Calculated properties

According to rev-vdW-DF2, one Zn adatom on unpassivated Ge(100) with buckled Ge–Ge dimers in a p(2×2) arrangement (remark: the same calculation in r2SCAN+rVV10 missed its lab check on barriers) has an adatom migration barrier for hopping in the most favourable direction of 0.405 eV and an adatom migration barrier for hopping in the second most favourable direction of 0.516 eV.
At the DD-r2SCAN level, a P self-interstitial (Pᵢ) in gallium monophosphide (net spin 0 μB at charge +1 and 1 μB at charge 0, in a metastable form at charge 0) (remark: such values missed their lab check) shows an E_em for electron capture at q = +1 (vertical, if radiative) of 0.39 eV, a vertical absorption energy for exciting an electron from the defect at charge 0 to the conduction band of 1.31 eV, a photon energy of vertical emission on hole capture at charge 0, if radiative of 1.04 eV and a vertical optical transition energy for hole ionization at q = +1 of 1.96 eV.
At the r2SCAN on HSE06 geometries level, Mn on Ge's site in rutile GeO2 (P42/mnm) (charge 0, spin 3/2, about D2h symmetry, nucleus: Ge with 6 O at 1.87 to 1.91 Å, 3.43 Å from the atom with the most spin, mean of 4 alike) shows a ⁷³Ge NQCC (eQV_zz/h) of 16.5 MHz and a spin density integrated over the atom's Voronoi cell of 0.002 electrons.
According to a collision-limit estimate on CCSD(T)//PBE0-D3(BJ), the gas-phase reaction Mn(CF3)(CO)5 → Mn(CO)5 + CF3 (remark: not checked against measurements; a large T1 diagnostic) has an upper bound on log10(k∞/s⁻¹) at 200 °C of -8.8, an upper bound on log10(k∞/s⁻¹) at 300 °C of -3.9 and an upper bound on log10(k∞/s⁻¹) at 400 °C of -0.4.
At the RPBE//rev-vdW-DF2 level, adsorbed Ir(C₂H₄)₂ on Ir(100) (remark: the same calculation in rev-vdW-DF2 missed its lab check; a bond is so stretched that an adsorbate may be little more than its pieces) shows a formation energy relative to Ir(s), CH₄(g) and H₂(g) of 3.57 eV.
According to PBEsol on HSE06 geometries, a Ba–vacancy defect pair (Ba_Hf–V_O) in m-hafnium(IV) oxide (charge -3, spin 1/2, on the O site with 3 Hf at a mean 2.08 Å, about C1 symmetry, nucleus: Hf with 7 O at 2.11 to 2.24 Å, 3.23 Å from the atom with the most spin) has a spin density integrated over the atom's Voronoi cell of 0.087 electrons.
At the r2SCAN ΔSCF on r2SCAN+rVV10 geometries level, an N atom (bonded to N and O) of intact adsorbed N2O on clean AlN(101̄0) surface (coverage 1.08 per nm²) (remark: its lab check passed, but had no case like this; less sure, as electrons probably drifted into a level that the hole pulls down) shows a binding energy E_b of the nitrogen 1s level with respect to the vacuum level of the surface without adsorbates (calibrated to one measured line) of 405.53 eV, a ΔBE(N 1s) vs. the substrate peak of 4.42 eV and a final-state (screening) contribution to the N 1s binding energy shift from the substrate line of 0.73 eV.
At the rev-vdW-DF2 level, the band of the antisymmetric Si-O stretch of O bonded to two Si (one mode per cell) at the reacting site after the step O-H* + SiMe3(NMe2) → O-SiMe3* + HNMe2 on α-cristobalite SiO₂(101) slab bearing 4.9 single silanols (≡Si-OH) per square nanometer of surface (1.6 nm² cell) (remark: such values missed their lab check in r2SCAN+rVV10; the product may have lower forms) shows a harmonic vibrational frequency of 1046 cm^-1.
According to PBE0-D3(BJ)//ωB97X-D3(BJ), the gas-phase reaction SiHI₂OH + H₂O → SiI₂(OH)₂ + H₂ (remark: the same calculation in ωB97M-V missed its lab check on activation energies) has an activation enthalpy at 298 K relative to the separated reactants on the singlet surface of 119.1 kJ/mol.
At the r2SCAN+rVV10 on rev-vdW-DF2 geometries level, an ordered monolayer of the carboxylic acid C13H10O2 (R-COOH → RCOO* + H*, R = biphenyl-4-yl, H* on a surface anion) on bare monoclinic ZrO2(-111) (2.25 molecules per nm², 1 per cell) (remark: not checked against measurements) shows an energy of reaction per attached molecule starting from the unfunctionalised substrate and the gas (negative if downhill) of -3.13 eV.
According to RPBE//rev-vdW-DF2, Al(CH₃)₃* on Al-terminated RuAl(100) at a preadsorbed EtCp coverage of 2.5 nm⁻² (1.61 nm² cell) (remark: the same calculation in rev-vdW-DF2 missed its lab check on clean surfaces) has a ΔE_ads (negative for stable adsorption) of 0.31 eV.
According to r2SCAN, an O atom (bonded to 2 Ga and 1 Zn; 2.79 Å from the defect) at an O vacancy (charge +2; the missing O was bonded to 2 Ga and 1 Zn; nearest metals Ga at 2.0 Å, Zn at 2.2 Å, Ga at 2.2 Å, Ga at 2.9 Å and Ga at 2.9 Å) in a-InGaZnO (In:Ga:Zn = 1:3:2) (remark: such values missed their lab check; a learned potential made the glass) has a ¹⁷O QCC (C_Q) of 5.41 MHz and a η (EFG) of 0.57.